gas-phase reaction SiI3OC(CH3)(CHC(CH3)(O)) → CH3C(O)CHCCH2 + SiI3OH by CCSD(T)//PBE0-D3(BJ) (remark: not checked against measurements) => 298 K enthalpy of reaction 126.9 kJ/mol
polar orthorhombic ZrO₂ (No. 29) with La on 6.25% of cation sites, filling adjacent cation planes perpendicular to the b axis one after another, and compensating vacancies on 1.56% of O sites, no external stress, supercell composition Zr₃₀La₂O₆₃ by r2SCAN+rVV10 => Z*(La), mean 4.30 e, Z*(Zr), mean 5.35 e, Z*(O), mean -2.69 e
a single Ag adatom on Ag(111) by transition-state theory on r2SCAN+rVV10 (remark: this method missed its lab check on barriers; only a scale, as the barrier is under 3 kT) => rate constant k_hop(25 °C) per path, easiest direction 1.2e+11 s⁻¹, rate constant k_hop(100 °C) per path, easiest direction 2e+11 s⁻¹, rate constant k_hop(250 °C) per path, easiest direction 3.4e+11 s⁻¹, rate constant k_hop(400 °C) per path, easiest direction 4.6e+11 s⁻¹
the gas-phase dissociative ionization e⁻ + GeHMe3 → GeHMe2⁺ + CH3 + 2 e⁻ by r2SCAN-D4//ωB97X-D3(BJ) (remark: not checked against measurements) => reaction threshold energy from thermochemistry at 0 K 9.98 eV
Si(111), with one H on each top Si atom, ordered monolayer of the alkene C14H12 (Si-H* + R-CH=CH2 → Si-CH2CH2R*, R = biphenyl-4-yl), 5.21 molecules per nm², 2 per cell by rev-vdW-DF2 (remark: this kind of calculation missed its lab check) => adlayer thickness from the outermost atom of the uncoated surface to that of the adsorbates, disregarding hydrogen 11.3 Å
transition state of the gas-phase silylation Hf(N(CH3)2)4 + SiH4 → Hf(N(CH3)2)3(SiH3) + HN(CH3)2, singlet reaction channel by ωB97X-D3(BJ) => absolute value of the imaginary frequency 1357 cm⁻¹, r_Hf–H (extra reactant–reactant bond) 2.17 Å, order of the additional hafnium-hydrogen bond between the two reacting species from Mayer analysis 0.18, total Hirshfeld charge of the reactant 1 fragment 0.16 e
gas-phase reaction e + PbCl₄ → PbCl₃ + Cl⁺ + 2e by B2GP-PLYP-D3(BJ)//ωB97X-D3(BJ) (remark: not checked against measurements) => reaction threshold energy from thermochemistry at 0 K 15.33 eV
clean W(110), HfCl4 adsorbed on a full inhibitor layer of 3-hexyne (bound by hexyne → C6H9* + ½ H2; 3.4 per nm²), 1.48 nm² of surface per supercell by r2SCAN+rVV10 => d_min(Hf_molecule–H_inhibitor) 2.90 Å, vertical position of the precursor's Hf atom relative to the topmost non-hydrogen atom of the unperturbed layer, positive above 2.7 Å, Q_Bader(adsorbate) -0.01 e